Simulation summary

Q: What does r2SCAN ΔSCF on r2SCAN+rVV10 geometries give for a C atom (bonded to 3 H and Si; C-Si 1.85 Å) of intact adsorbed SiMe3(NMe2) on amorphous SiO2 after drying, with 1.4 free OH/nm² and exposed, strained Si centers (coverage 0.69 per nm²) (remark: not checked against measurements; one small patch, and a learned potential made the glass; the surface is metastable, as it has a lower form)?
A: The ΔE_B(C 1s) relative to C bound to one Si and 3 H in gaseous (CH3)3SiN(CH3)2 is 0.13 eV, the ΔBE_initial(C 1s) vs. C bonded to 3 H and Si in SiMe3(NMe2)(g) is 0.93 eV and the ΔBE_FS(C 1s) (final-state term, vs C bonded to 3 H and Si in gas-phase Me3SiNMe2) is -0.80 eV.